Simulation summary

crystal & symmetry & method & result \\
\hline
Be2Hg4TeSe5 & Cm & r²SCAN & average volume per atom 25.5 A^3/atom \\
V3N & P6_322 & r²SCAN & near-Fermi-level density of states (DOS, window half-width ≈ 0.2 eV) 1.105 states/eV per atom \\
WMoRh2 & Pmmm & r²SCAN & formation energy -0.17 eV per atom \\
RbLiHfF6 & P312 & SCAN+rVV10 & CBM effective mass 0.62 m0 \\